Computed values

## magnesium iron phosphide (Mg2Fe3P) (R-3m)
DFT-PBEsol results
remark: not the ground state
lattice constant a: 4.890 Å
lattice constant c: 11.07 Å

## Ta2W4Mo intermetallic (R-3m)
DFT (r2SCAN) results
lattice constant a: 4.508 Å
lattice constant c: 19.52 Å

## gold copper indium antimonide (Au7CuIn2Sb2) (Fmmm), Ag dopant on an Au site (6-fold site), 1 of 14 replaced
DFT-PBEsol results
lattice constant a: 5.523 Å
lattice constant b: 5.588 Å
lattice constant c: 33.35 Å
mean distance from the doped site to its 6 nearest neighbours: 2.783 Å
change in volume per atom: 0.134 %

## Al2PtCo2IrTi2 (P-4m2)
DFT-PBEsol results
lattice constant a: 4.218 Å
lattice constant c: 6.026 Å

## BaGa3Al intermetallic, (100)-cut slab, ~11 Å thick
DFT-PBEsol results
lattice constant a: 4.555 Å
lattice constant b: 10.63 Å
mean distance to the nearest neighbour: 2.795 Å
height between the outermost atoms: 9.255 Å

## BeHgS2 (Pna21)
hybrid DFT (HSE06) results
lattice constant a: 6.448 Å
lattice constant b: 7.628 Å
lattice constant c: 6.230 Å
density: 5.933 g/cm³
mean distance to the nearest neighbour: 2.216 Å
shortest distance between two atoms: 2.103 Å

## Sn3Ge6Si (Cm), Al dopant on a Sn site (site 1 of 3), 1 of 9 replaced
DFT (r2SCAN) results
lattice constant a: 13.80 Å
lattice constant b: 4.163 Å
lattice constant c: 10.24 Å
mean distance from the doped site to its 4 nearest neighbours: 2.479 Å
change in volume per atom: -1.292 %

## rock-salt KCl (Fm-3m)
DFT (r2SCAN) results
lattice constant a: 6.293 Å
density: 1.986 g/cm³
mean distance to the nearest neighbour: 3.147 Å
mean distance from Cl to its 6 nearest neighbours: 3.147 Å
experiment: a = 6.28 Å (298 K, x-ray diffraction), density = 1.99 g/cm³ (sylvite, specific gravity)

## CaMg4Pd2 intermetallic (P42/mnm), Cd dopant on a Mg site, 1 of 16 replaced
DFT (r2SCAN) results
lattice constant a: 8.146 Å
lattice constant c: 4.425 Å
mean distance from the doped site to its 9 nearest neighbours: 2.922 Å
change in volume per atom: -0.214 %

## Zn2SbNi3O8 (R-3m), In dopant on a Zn site, 1 of 4 replaced
DFT (r2SCAN) results
remark: not the ground state
lattice constant a: 5.956 Å
lattice constant c: 15.01 Å
mean distance from the doped site to its 4 nearest neighbours: 2.052 Å
change in volume per atom: 3.011 %

## CoNiCu3 intermetallic (R3m)
DFT (r2SCAN) results
lattice constant a: 2.485 Å
lattice constant c: 31.18 Å
density: 9.207 g/cm³
mean distance to the nearest neighbour: 2.485 Å
shortest distance between two atoms: 2.485 Å

## strontium zirconate (Pnma), P dopant on an O site (site 2 of 2), 1 of 24 replaced
hybrid DFT (HSE06) results
lattice constant a: 5.939 Å
lattice constant b: 8.139 Å
lattice constant c: 5.901 Å
mean distance from the doped site to its 2 nearest neighbours: 2.468 Å
change in volume per atom: 3.387 %